First-principles data

* NbSi2 (P6222), Ca migration by the vacancy mechanism, on Si's site, paired with a vacancy of Si: optB86b-vdW on r2SCAN geometries (remark: the same calculation in r2SCAN missed its lab check) E_a for diffusion at constant c_v 0.46 eV
* single layer of Ga2O3 adopting an α-In2Se3-type lattice, optimized from a polar initial structure, lower metal tetrahedrally and upper metal octahedrally coordinated: r2SCAN (remark: not checked against measurements) valence band maximum with respect to the top-surface vacuum level -8.928 eV, E_CBM − E_vac (top side) -6.999 eV